DFT results

| crystal | case | functional | remark | shortest N_ads–Zr_surf bond distance [Å] | shortest H_ads–Zr_surf bond distance [Å] | shortest Si_ads–O_surf bond distance [Å] | largest Si-H bond length change, adsorbed minus free molecule [Å] | largest Si-N bond length change, adsorbed minus free molecule [Å] | largest C-N bond length change, adsorbed minus free molecule [Å] |
|---|---|---|---|---|---|---|---|---|---|
| SiH3(NMe2) adsorbed on hydroxylated monoclinic ZrO2(-111), with 4.5 bridging OH per nm² | adsorbed as the whole molecule, 0.75 per square nanometre | r2SCAN+rVV10 | a bond of the surface opens | 2.49 | 2.02 | 1.79 | 0.209 | 0.152 | 0.022 |